First-principles data

Calculations on tetragonal Ca₂NiAu₃Ga₄ (P-4m2) (biaxial ε_∥ = +1.2%, (100) plane) with HISS (remark: doubtful) yield an energy relative to the unstrained structure of 1.692 meV atom⁻¹. Calculations on orthorhombic Ru₃Pt (Imm2) (+1.5% [100]/[010] shear strain) with SevenNet-l3i5 (machine-learned potential) yield an energy relative to the unstrained structure of 0.697 meV atom⁻¹ and a shear stress τ of 1.034 GPa. With PET-OMat-S (machine-learned potential), we obtain for monoclinic NiRh₇Pd₂ (C2) (biaxial ε_∥ = +0.8%, (001) plane) an energy relative to the unstrained structure of 2.382 meV atom⁻¹ and a direction-averaged in-plane stress σ_ip (positive for tension) of 3.337 GPa. Calculations on ScAgV2O7 (C2) (-2.4% uniaxial strain along [100], other dimensions held) with r2SCAN yield an energy relative to the unstrained structure of 4.255 meV atom⁻¹ and a uniaxial normal stress (compression negative) of -3.671 GPa. Calculations on monoclinic SbAs₅S₃Se₆ (Cm) (uniaxial strain ε = +3% along [100]) with PET-OMAD-S+D3(BJ) (machine-learned potential) yield an energy relative to the unstrained structure of 3.680 meV atom⁻¹ and a uniaxial normal stress (compression negative) of 1.909 GPa. With PBEsol, we obtain for wurtzite InSb (uniaxial strain ε = +1.2% along [0001]) an energy relative to the unstrained structure of 1.146 meV atom⁻¹ and a uniaxial normal stress (compression negative) of 0.903 GPa. With PBEsol, we obtain for CsInMo2O8 (P-3m1) (+1.2% uniaxial strain along [11-20]) an energy relative to the unstrained structure of 0.453 meV atom⁻¹ and a uniaxial normal stress (compression negative) of 0.686 GPa. With TM, we obtain for In3Ga2As3Sb2 (Imm2) (-1.5% uniaxial strain along [010]) an energy relative to the unstrained structure of 1.525 meV atom⁻¹ and a uniaxial normal stress (compression negative) of -1.059 GPa. Calculations on orthorhombic Co₄Ni (Immm) (biaxial ε_∥ = -0.8%, (100) plane) with EAM (force field) yield an energy relative to the unstrained structure of 1.574 meV atom⁻¹ and a direction-averaged in-plane stress σ_ip (positive for tension) of -2.645 GPa. With PBEsol, we obtain for orthorhombic CSi₄ (Imm2) (biaxial ε_∥ = +4.5%, (001) plane) an energy relative to the unstrained structure of 37.83 meV atom⁻¹ and a direction-averaged in-plane stress σ_ip (positive for tension) of 8.440 GPa. Calculations on Cu2ZnSi2 (C2/m) (-2% biaxial strain in the (001) plane) with HSEsol (remark: doubtful) yield an energy relative to the unstrained structure of 7.206 meV atom⁻¹. With PET-OMAD-S (machine-learned potential), we obtain for Zr2Mo3WO16 (P1) (+0.5% biaxial strain in the (001) plane) an energy relative to the unstrained structure of 0.380 meV atom⁻¹ and a direction-averaged in-plane stress σ_ip (positive for tension) of 0.909 GPa.